Simulation summary

Within r2SCAN meta-GGA, GdMnNi2Sb2 [I-42d] is found to have a volume per atom of 19.7 Å³/atom. Within r2SCAN+rVV10, Ac8Sn4O3 [P4mm] is found to have a formation energy of -1.74 eV atom⁻¹. Within r2SCAN+rVV10, Hg2AsF6 [I4/mmm] is found to have a largest atomic magnetic moment of 0.29 μB, a saturation magnetization of 0.00 T and a magnitude of the spin polarisation of the Fermi-level density of states of 0.00 %. TiW2O6F3 [P3m1] (wavelength: 555, thickness: 200) was studied in PBEsol, from the optical spectrum, where its free-carrier plasma frequency ωp equals 2.99 eV. The (011) surface plane of Ga2OF4 [P-1] was studied in r2SCAN meta-GGA, where its E_vac − E_VBM equals 9.61 eV. The (10-10) surface plane of In2AlF9 [P321] was studied in r2SCAN meta-GGA, where its specific surface energy equals 0.88 J m-2. MgSnSb2 [I-42d] (wavelength: 850, thickness: 1000, diameter: 20, bias: 1, gap: HSE06, bands: hse06) was studied in AMSET (on HSE06's bands), where its electron drift mobility in the photodiode equals 4241.3 cm² V⁻¹ s⁻¹ and its photodiode hole mobility μh equals 324.0 cm² V⁻¹ s⁻¹. MnGe4Te2 [P-3m1] (temperature: 300) was studied in Boltzmann equation in PET-OMat, on a structure that the potential relaxed and DFT didn't (remark: without scattering by electrons or spins; metallic, and in good metals electrons carry most of the heat; the lattice part leaves out scattering by electrons, so may be too high), where its κ_lat along the b axis at 300 K from the phonon Boltzmann equation with a machine-learned potential equals 6.33 W/m·K and its MLIP-based BTE lattice thermal conductivity along c at 300 K equals 3.15 W/m·K. Li2W2O7 [C2] was studied in r2SCANh, where its formation energy equals -2.34 eV atom⁻¹. Within r2SCAN meta-GGA, Ca7LaPt2 [C2/m] (wavelength: 633, thickness: 10) is found to have an average C_abs/V of a small sphere in water (λ = 400–700 nm) of 59.9 μm² per μm³, an average C_abs/V of a small sphere in water (λ = 700–1350 nm) of 6.2 μm² per μm³ and an average interband ε2 from 800 to 2500 nm of 32.8. Ca7Ge2Bi2 [R-3m] was studied in r2SCAN meta-GGA, where its modulus of rigidity (G) equals 21 GPa and its Young's modulus (Y) equals 53 GPa. Li2Y4Sc2N7 [R-3m] was studied in r2SCAN meta-GGA, where its magnetic moment equals 0.00 μB per atom. Within r2SCAN meta-GGA, Ta3SbS6 [P-62m] is found to have a volume per atom of 20.4 Å³/atom. Within r2SCAN meta-GGA, MgAs2O6 [P-31m] (temperature: 300, grain: 20) is found to have a LTC in the direction of easiest heat flow at 300 K from the phonon Boltzmann equation at the r2SCAN level of 24.83 W/m·K, a κL (avg., isotopically pure, 300 K, r2SCAN-BTE) of 19.83 W/m·K, a four-phonon scattering fraction for heat-carrying modes at 300 K from the Boltzmann transport equation with r2SCAN of 4.0 %, a mean free path above which phonons carry half of the heat at 300 K (Boltzmann transport, r²SCAN) of 45.2 nm, a κL along a at 300 K (BTE, r2SCAN) of 24.83 W/m·K and a phonon thermal conductivity along b at 300 K from r²SCAN Boltzmann transport calculations of 24.83 W/m·K. Within AMSET (r2SCAN's bands fitted to HSE06's, without spin-orbit coupling), TiO2-B (temperature: 300, bands: hse06, carriers: holes, doping: 19) is found to have a Seebeck coefficient calculated with AMSET at 300 K and a hole concentration of 10¹⁹ cm⁻³ of 517 μV K⁻¹, a maximum p-type power factor at 300 K from AMSET of 26.6 μW/(cm K²), a peak thermoelectric power factor (PF) for holes along the most favorable axis calculated with AMSET at 300 K of 38.8 μW/(cm K²), a ratio of the maximum p-type power factor along the best axis to the worst-axis power factor at the same carrier concentration (AMSET, 300 K) of 2.1 and a ZT_max (p-type, T = 300 K, κph assumed) of 0.59. LuPt2Ga2 [P-3m1] was studied in r2SCAN meta-GGA, where its majority-minus-minority spin polarisation of the current equals 0.00 %, its minimum plasma frequency over all directions equals 4.66 eV, its largest principal value of the plasma frequency tensor equals 6.26 eV, its resistivity × mean free path (ρλ) equals 16.2 10⁻¹⁶ Ω m², its resistivity–mean free path product along the most favorable axis equals 11.2 10⁻¹⁶ Ω m² and its resistivity × electron MFP, worst axis equals 20.8 10⁻¹⁶ Ω m².